{"formula": "PbCdZrTe4", "sg": "No. 160", "xc": "rev-vdW-DF2", "formation energy [eV per atom]": -0.6}
{"formula": "IrWO5", "sg": "No. 38", "xc": "DFT-PBEsol", "formation energy [eV per atom]": -1.4}
{"formula": "HfCoSi4", "sg": "No. 38", "xc": "DFT-PBE", "formation energy [eV per atom]": -0.3}
{"formula": "Sc2GaBN4", "sg": "No. 44", "xc": "PET-OMat-S (machine-learned potential)", "formation energy [eV per atom]": -0.6}
{"formula": "MnGeVO4", "sg": "No. 24", "xc": "PBE+U", "formation energy [eV per atom]": -2.1}
{"formula": "CaCu5", "sg": "No. 191", "xc": "DFT-PBE", "formation energy [eV per atom]": -0.1}
{"formula": "CsBiO2", "sg": "No. 166", "xc": "MACE-MPA-0 (machine-learned potential)", "formation energy [eV per atom]": -1.4}
{"formula": "AlB3P4", "sg": "No. 44", "xc": "rev-vdW-DF2", "formation energy [eV per atom]": 0.1}